{"compound": "trigonal Mn2Li14O9", "space_group": "P-3, no. 147", "method": "PBEsol+DMFT", "max. long-lived d moment (PM state) [Bohr magnetons]": 4.756, "largest unscreened (instantaneous) d-shell local moment [Bohr magnetons]": 4.781}
{"compound": "tetragonal Al4Co5Fe", "space_group": "P4/mmm, no. 123", "method": "PBEsol+DMFT", "max. long-lived d moment (PM state) [Bohr magnetons]": 2.511, "largest unscreened (instantaneous) d-shell local moment [Bohr magnetons]": 2.738}
{"compound": "hexagonal Co7B3", "space_group": "P63mc, no. 186", "system": "Mn substitutional on Co (site 1 of 3), 1-in-28 replacement", "method": "PBEsol+DMFT", "max. long-lived d moment (PM state) [Bohr magnetons]": 1.940, "largest unscreened (instantaneous) d-shell local moment [Bohr magnetons]": 2.636}
{"compound": "FeCaC", "system": "thin film exposing the (100) face, thickness t ≈ 12 Å (ordered-cell indices), Sr substitution at the outermost Ca sites", "method": "PBEsol+DMFT", "max. long-lived d moment (PM state) [Bohr magnetons]": 0.256, "largest unscreened (instantaneous) d-shell local moment [Bohr magnetons]": 1.754, "QP mass enhancement": 1.186}
{"compound": "tetragonal Nb2WTaSi4P4", "space_group": "I4mm, no. 107", "method": "PBEsol+DMFT", "max. long-lived d moment (PM state) [Bohr magnetons]": 0.083, "largest unscreened (instantaneous) d-shell local moment [Bohr magnetons]": 1.697, "QP mass enhancement": 1.018}
{"compound": "Ru5Co3Ge2Si6", "space_group": "P4mm", "method": "PBEsol+DMFT", "max. long-lived d moment (PM state) [Bohr magnetons]": 0.306, "largest unscreened (instantaneous) d-shell local moment [Bohr magnetons]": 1.414}
{"compound": "rhombohedral barium cobaltite", "space_group": "R-3m, no. 166", "method": "PBEsol+DMFT", "max. long-lived d moment (PM state) [Bohr magnetons]": 0.997, "largest unscreened (instantaneous) d-shell local moment [Bohr magnetons]": 1.627}
{"compound": "Fe8MnSi15", "space_group": "I4mm", "method": "PBEsol+DMFT", "max. long-lived d moment (PM state) [Bohr magnetons]": 3.180, "largest unscreened (instantaneous) d-shell local moment [Bohr magnetons]": 3.405}
{"compound": "CaF2-type cobalt disilicide", "system": "Na substitutional on Si, 1-in-16 replacement", "method": "PBEsol+DMFT", "max. long-lived d moment (PM state) [Bohr magnetons]": 0.071, "largest unscreened (instantaneous) d-shell local moment [Bohr magnetons]": 1.286}
{"compound": "Mn3Si", "space_group": "Fm-3m", "system": "Cu substituting for Si, 1 in 8", "method": "PBEsol+DMFT", "max. long-lived d moment (PM state) [Bohr magnetons]": 3.028, "largest unscreened (instantaneous) d-shell local moment [Bohr magnetons]": 3.313}
{"compound": "RuCu3Al8", "space_group": "Pm-3m", "system": "neutral Al-on-Cu antisite, 24-atom cell", "method": "PBEsol+DMFT", "max. long-lived d moment (PM state) [Bohr magnetons]": 0.086, "largest unscreened (instantaneous) d-shell local moment [Bohr magnetons]": 1.319}
{"compound": "half-Heusler BiNiHo", "method": "PBEsol+DMFT", "max. long-lived d moment (PM state) [Bohr magnetons]": 0.028, "largest unscreened (instantaneous) d-shell local moment [Bohr magnetons]": 0.942}
{"compound": "tetragonal Ga4Mn2Sc (101) surface", "space_group": "I4/mmm, no. 139", "system": "t_film = 7.9 Å", "method": "PBEsol+DMFT", "max. long-lived d moment (PM state) [Bohr magnetons]": 3.607, "largest unscreened (instantaneous) d-shell local moment [Bohr magnetons]": 3.745}
{"compound": "monoclinic NiMnNa2O4", "space_group": "P2/m, no. 10", "system": "neutral Mn-on-Ni antisite defect, periodic cell with 32 atoms", "method": "PBEsol+DMFT", "max. long-lived d moment (PM state) [Bohr magnetons]": 3.461, "largest unscreened (instantaneous) d-shell local moment [Bohr magnetons]": 3.595}
{"compound": "tetragonal VBa2O4", "space_group": "I4/mmm, no. 139", "method": "PBEsol+DMFT", "max. long-lived d moment (PM state) [Bohr magnetons]": 0.951, "largest unscreened (instantaneous) d-shell local moment [Bohr magnetons]": 1.563}
{"compound": "orthorhombic CrCuCoS4", "space_group": "P222, no. 16", "method": "PBEsol+DMFT", "max. long-lived d moment (PM state) [Bohr magnetons]": 1.378, "largest unscreened (instantaneous) d-shell local moment [Bohr magnetons]": 1.906}